Cu_Mo substitutional defect in amorphous Mo₂C, mean of the per-site values by r²SCAN (remark: not checked against measurements; a learned potential made the glass; some hops end in hardly any well; sites were chosen for an easy hop of the host's atom) -> vacancy-mediated migration barrier into an adjacent Mo vacancy 0.44 eV, ΔEa vs Mo self-diffusion, vacancy hop (barrier difference − binding) -0.70 eV
dissociative electron attachment to gas-phase IrS₃ yielding S⁻ and IrS₂ by PBE0-D3(BJ)//ωB97X-D3(BJ) (remark: not checked against measurements) -> 0 K thermochemical limit for the reaction 1.85 eV